First-principles data

We ran r2SCAN+rVV10 on NbBr<sub>4</sub> [C2/m] and found that its formation energy from the elements is -1.06 eV atom⁻¹. We ran rev-vdW-DF2 on HoAlGe [Cmcm] and found that its formation energy from the elements is -0.68 eV atom⁻¹. We ran r2SCAN+rVV10 on defect chalcopyrite CdGa2Te4 [I-4] and found that its formation energy from the elements is -0.44 eV atom⁻¹. When Bi<sub>4</sub>GeSe<sub>7</sub> [P-3m1] is calculated with r2SCAN+rVV10, the formation energy from the elements is -0.39 eV atom⁻¹.